Simulation summary

α-Al2O3 in R-3c, Zr on Al's site next to interstitial H, charge -1, spin 1/2, about C1 symmetry, nucleus: O with 3 Al at 1.82 to 1.92 Å and 1 Zr at 2.07 Å, 2.07 Å from the atom with the most spin
functional: hybrid DFT (HSE06)
a$_{iso}$(¹⁷O): 0.73 MHz
¹⁷O anisotropic HFCC A$_{aniso}$ (A∥ = A$_{iso}$ + 2A_aniso): -4.69 MHz
e²qQ/h for ¹⁷O: 2.69 MHz
quadrupolar asymmetry parameter η$_Q$: 0.68
∫(ρ↑ − ρ↓) dV over the atom's Voronoi cell: 0.044 electrons
atomic p spin population ρ$_p$ (PAW sphere): 0.011 electrons

ordered Hf$_{0.5}$Zr$_{0.5}$O$_2$ in Pc, #7, yttrium-yttrium pair (Y$_\text{Zr}$–Y$_\text{Hf}$), polar orthorhombic phase, Hf and Zr in alternate (001) planes, charge -1, spin 1/2, about C1 symmetry, nucleus: O with 1 Hf at 2.06 Å, 1 Zr at 2.11 Å and 2 Y at 2.20 to 2.98 Å, 2.66 Å from the atom with the most spin
functional: DD-PBE0 on HSE06 geometries
remark: this charge is never the stable one
a$_{iso}$(¹⁷O): -9.21 MHz
¹⁷O anisotropic HFCC A$_{aniso}$ (A∥ = A$_{iso}$ + 2A_aniso): -10.1 MHz
e²qQ/h for ¹⁷O: 1.44 MHz
∫(ρ↑ − ρ↓) dV over the atom's Voronoi cell: 0.059 electrons

m-HfO$_2$, vacancy-scandium pair (Va$_\text{O}$–Sc$_\text{Hf}$), charge +2, spin 1/2, on the O site with 3 Hf at a mean 2.08 Å, about C1 symmetry, nucleus: O with 1 Sc at 2.17 Å and 2 Hf at 2.19 to 2.31 Å, with the most spin
functional: r2SCAN on HSE06 geometries
remark: in a test radical the isotropic part was over 25% off the all-electron value
a$_{iso}$(¹⁷O): -81.3 MHz
¹⁷O anisotropic HFCC A$_{aniso}$ (A∥ = A$_{iso}$ + 2A_aniso): -102 MHz

MgO in Fm-3m, Ga on Mg's site next to Sc on Mg's site, charge +1, spin 1/2, about C2v symmetry, nucleus: O with 4 Mg at 2.02 to 2.14 Å and 1 Sc at 2.10 Å, 2.36 Å from the atom with the most spin, mean of 2 alike
functional: r2SCAN on HSE06 geometries
remark: this charge is never the stable one; in a test radical the isotropic part was over 25% off the all-electron value
a$_{iso}$(¹⁷O): -126 MHz
¹⁷O anisotropic HFCC A$_{aniso}$ (A∥ = A$_{iso}$ + 2A_aniso): -13.3 MHz

tetragonal rutile SnO$_2$, nickel replacing tin, charge -1, spin 3/2, about D2h symmetry, nucleus: O with 1 Ni at 2.03 Å and 2 Sn at 2.03 to 2.04 Å, 2.03 Å from the atom with the most spin, mean of 4 alike
functional: r2SCAN on HSE06 geometries
remark: the ground state is unsure; in a test radical the isotropic part was over 25% off the all-electron value
a$_{iso}$(¹⁷O): -22.2 MHz
¹⁷O anisotropic HFCC A$_{aniso}$ (A∥ = A$_{iso}$ + 2A_aniso): -5.21 MHz

β-Ga$_2$O$_3$ in C2/m, #12, magnesium-indium pair (Mg$_\text{Ga}$–In$_\text{Ga}$), charge 0, spin 1/2, on the Ga site with 6 O at a mean 2.00 Å and the Ga site with 6 O at a mean 2.00 Å, about C1 symmetry, nucleus: O with 3 Ga at 1.85 to 1.93 Å, 2.75 Å from the atom with the most spin
functional: r2SCAN on HSE06 geometries
remark: in a test radical the isotropic part was over 25% off the all-electron value
a$_{iso}$(¹⁷O): -6.72 MHz
¹⁷O anisotropic HFCC A$_{aniso}$ (A∥ = A$_{iso}$ + 2A_aniso): -8.20 MHz

zircon (ZrSiO$_4$), nitrogen-nitrogen pair (N$_\text{O}$–N$_\text{O}$), charge -1, spin 1/2, about C1 symmetry, nucleus: O with 1 Si at 1.62 Å and 2 Zr at 2.21 to 2.24 Å, 2.87 Å from the atom with the most spin
functional: hybrid DFT (HSE06)
remark: this charge is never the stable one
a$_{iso}$(¹⁷O): -8.08 MHz
¹⁷O anisotropic HFCC A$_{aniso}$ (A∥ = A$_{iso}$ + 2A_aniso): -2.71 MHz
∫(ρ↑ − ρ↓) dV over the atom's Voronoi cell: 0.015 electrons
l = 0 projected spin population in the atom's PAW sphere: 0.001 electrons
atomic p spin population ρ$_p$ (PAW sphere): 0.012 electrons

alpha-quartz SiO$_2$ in P3$_2$21, #154, tin-hafnium pair (Sn$_\text{Si}$–Hf$_\text{Si}$), charge +1, spin 1/2, about C1 symmetry, nucleus: O with 1 Si at 1.61 Å and 1 Hf at 1.89 Å, 2.54 Å from the atom with the most spin
functional: r2SCAN on HSE06 geometries
remark: in a test radical the isotropic part was over 25% off the all-electron value
a$_{iso}$(¹⁷O): -8.84 MHz
¹⁷O anisotropic HFCC A$_{aniso}$ (A∥ = A$_{iso}$ + 2A_aniso): -9.36 MHz

wurtzite ZnO in P6$_3$mc, #186, technetium replacing zinc, charge +3, spin 1, about C3v symmetry, nucleus: O with 4 Zn at 1.90 to 2.00 Å, 4.36 Å from the atom with the most spin, mean of 6 alike
functional: r2SCAN on HSE06 geometries
remark: in a test radical the isotropic part was over 25% off the all-electron value
a$_{iso}$(¹⁷O): -1.10 MHz
¹⁷O anisotropic HFCC A$_{aniso}$ (A∥ = A$_{iso}$ + 2A_aniso): -0.40 MHz

cubic Y2O3 in Ia-3, interstitial O next to interstitial O, charge +1, spin 1/2, about C1 symmetry, nucleus: O with 1 O at 1.46 Å and 3 Y at 2.22 to 2.37 Å, part of the defect, 3.72 Å from the atom with the most spin
functional: r2SCAN on HSE06 geometries
remark: in a test radical the isotropic part was over 25% off the all-electron value
a$_{iso}$(¹⁷O): 0.01 MHz
¹⁷O anisotropic HFCC A$_{aniso}$ (A∥ = A$_{iso}$ + 2A_aniso): -0.58 MHz

m-ZrO$_2$, manganese replacing zirconium, charge -2, spin 5/2, about C1 symmetry, nucleus: O with 3 Zr at 2.10 to 2.21 Å and 1 Mn at 2.33 Å, 2.33 Å from the atom with the most spin
functional: r2SCAN on HSE06 geometries
remark: in a test radical the isotropic part was over 25% off the all-electron value
a$_{iso}$(¹⁷O): -6.65 MHz
¹⁷O anisotropic HFCC A$_{aniso}$ (A∥ = A$_{iso}$ + 2A_aniso): -1.17 MHz

tetragonal SrTiO3 in I4/mcm, Ru on Ti's site, charge 0, spin 1, about C1 symmetry, nucleus: O with 1 Ru at 1.94 Å, 1 Ti at 1.99 Å and 2 Sr at 2.68 to 2.69 Å, 1.94 Å from the atom with the most spin
functional: DD-PBE0 on HSE06 geometries
remark: some of the distortion may be the host's own
a$_{iso}$(¹⁷O): -2.95 MHz
¹⁷O anisotropic HFCC A$_{aniso}$ (A∥ = A$_{iso}$ + 2A_aniso): 5.88 MHz
e²qQ/h for ¹⁷O: -3.24 MHz
∫(ρ↑ − ρ↓) dV over the atom's Voronoi cell: 0.148 electrons

hafnon (HfSiO$_4$), silicon-boron pair (Si$_\text{Hf}$–B$_\text{Si}$), charge -2, spin 1/2, about Cs symmetry, nucleus: O with 2 Si at 1.63 to 1.80 Å and 1 Hf at 2.38 Å, 1.8 Å from the atom with the most spin
functional: r2SCAN on HSE06 geometries
remark: in a test radical the isotropic part was over 25% off the all-electron value
a$_{iso}$(¹⁷O): -110 MHz
¹⁷O anisotropic HFCC A$_{aniso}$ (A∥ = A$_{iso}$ + 2A_aniso): -6.88 MHz

rutile TiO$_2$, osmium replacing titanium, charge +3, spin 1/2, about D2h symmetry, nucleus: O with 3 Ti at 1.91 to 1.97 Å, 5.45 Å from the atom with the most spin, mean of 4 alike
functional: r2SCAN on HSE06 geometries
remark: in a test radical the isotropic part was over 25% off the all-electron value
a$_{iso}$(¹⁷O): -2.19 MHz
¹⁷O anisotropic HFCC A$_{aniso}$ (A∥ = A$_{iso}$ + 2A_aniso): -0.13 MHz